Computed values

Sr4HfGe3O12 [P-1, No. 2]
functional: r²SCAN
remark: doubtful
hole effective mass (harmonic mean over directions): 1.214 mₑ

CsNaLi2Sn2S4 [Cm, No. 8]
functional: GGA-PBEsol
hole effective mass (harmonic mean over directions): 1.776 mₑ
Hill-averaged shear modulus GH: 4.41 GPa
Hill-averaged Young's modulus: 11.64 GPa
Poisson's ratio (Voigt–Reuss–Hill average): 0.320
vL (polycrystal): 2.231 km s⁻¹

Mg2TaN3 [C2/m]
functional: GGA-PBEsol
hole effective mass (harmonic mean over directions): 0.503 mₑ
Hill-averaged shear modulus GH: 142.8 GPa
Hill-averaged Young's modulus: 343.9 GPa
Poisson's ratio (Voigt–Reuss–Hill average): 0.204
vL (polycrystal): 7.270 km s⁻¹
transverse sound velocity vt of the polycrystalline aggregate: 4.431 km s⁻¹

CoC2N2SeS [Cm, No. 8]
functional: r²SCAN
hole effective mass (harmonic mean over directions): 0.776 mₑ
highest spin magnetic moment among all atomic sites: 2.456 μ_B

Cd2PbS2Te [I-4m2, No. 119]
functional: r²SCAN+rVV10
remark: doubtful
hole effective mass (harmonic mean over directions): 1.086 mₑ

sodium lanthanum titanate [R3, No. 146]
functional: MS1
remark: doubtful
hole effective mass (harmonic mean over directions): 2.618 mₑ

Ag2ZnGeS4 [Pc, No. 7]
functional: r²SCAN
hole effective mass (harmonic mean over directions): 0.524 mₑ

In2GaAl2P3Sb2 [Cm, No. 8]
functional: GGA-PBEsol
hole effective mass (harmonic mean over directions): 0.275 mₑ
highest zone-center phonon frequency of the computed cell: 411.4 cm-1
ΔE_mix vs. Imm2 Ga3Al2P3Sb2 and Imm2 In3Al2P3Sb2: -1.693 meV atom⁻¹

Li3HF2 [Immm, No. 71]
functional: HSE
remark: doubtful
hole effective mass (harmonic mean over directions): 1.357 mₑ

KTlO [R-3m]
functional: rev-vdW-DF2
hole effective mass (harmonic mean over directions): 2.741 mₑ
C11: 30.59 GPa
C12: 31.65 GPa
C13: 13.59 GPa
C33: 13.28 GPa

Ba2SrO3 [Cmcm]
functional: LDA
remark: doubtful
hole effective mass (harmonic mean over directions): 1.125 mₑ

Ba3MgN2O [P4/mmm, No. 123]
functional: r²SCAN
hole effective mass (harmonic mean over directions): 0.710 mₑ

KLiZrF6 [P312, No. 149]
functional: HSE
remark: doubtful
hole effective mass (harmonic mean over directions): 7.581 mₑ

Mg2AsI [R3m]
functional: GGA-PBEsol
hole effective mass (harmonic mean over directions): 0.355 mₑ

GaSeBr [P2_1/m, No. 11]
functional: LDA
hole effective mass (harmonic mean over directions): 0.618 mₑ

Hf3S5Se [R3, No. 146]
functional: r²SCAN+D3(BJ)
hole effective mass (harmonic mean over directions): 0.755 mₑ

Cd3Se2Te [I-4m2, No. 119]
functional: vdW-DF-C09
hole effective mass (harmonic mean over directions): 0.138 mₑ

In2ScAl2N5 [R3m]
functional: GGA-PBEsol
hole effective mass (harmonic mean over directions): 0.639 mₑ
Hill-averaged shear modulus GH: 61.53 GPa
Hill-averaged Young's modulus: 163.4 GPa
C11: 262.8 GPa
C12: 108.3 GPa

PbB2S2OF2 [Cm, No. 8]
functional: r²SCAN+rVV10
remark: doubtful
hole effective mass (harmonic mean over directions): 1.113 mₑ
highest zone-center phonon frequency of the computed cell: 1080 cm-1

TiVBr6 [P-31m]
functional: r²SCAN+D3(BJ)
remark: doubtful
hole effective mass (harmonic mean over directions): 8.130 mₑ

Zn2Ga3ScO8 [R-3m, No. 166]
functional: LDA
remark: doubtful
hole effective mass (harmonic mean over directions): 1.423 mₑ

MgGeN2 [I-42d]
functional: GGA-PBEsol
hole effective mass (harmonic mean over directions): 0.532 mₑ
Hill-averaged shear modulus GH: 78.63 GPa
Hill-averaged Young's modulus: 201.9 GPa
C11: 243.9 GPa
C12: 100.1 GPa

NaAcPb2S4 [I4/mmm, No. 139]
functional: r²SCAN
hole effective mass (harmonic mean over directions): 0.170 mₑ

Cs2HgPbS4 [C2, No. 5]
functional: LAK
hole effective mass (harmonic mean over directions): 2.408 mₑ